Calculated properties

monoclinic NiTi3N4 in P21/m by DFT (r2SCAN) -> density ρ 5.16 g/cm^3, E_coh per atom 6.13 eV per atom, DOS at EF 0.306 per eV per atom
monoclinic CuPI5 in P21 by HSE06+D3 -> V/N 33 Å3/atom
La2FeTe4 in P21/m by r2SCAN+rVV10 (remark: the magnetic order is undecided) -> magnetic moment 0.4 μB per atom
monoclinic BiSbCl8 in P2, (010) slab by r2SCAN+rVV10 -> surface energy σ 0.1 J m-2